Computed values

Within TASK, hydrogen at an interstitial site near the junction of orthorhombic-phase HfO2(100) and amorphous SiO2 (0.8 Å into the amorphous SiO2 from interface 2, bonded to 1 O at charge +1, bonded to 2 Hf at charge -1) (remark: one site in one model; a metastable level in HSE06; the H stays a proton, with its electrons on the stack's own atoms; its depth differs with its charge; the same calculation in HSE06 missed its lab check) is found to have a CTL (0/-1) relative to the o-HfO2 VBM of 2.16 eV.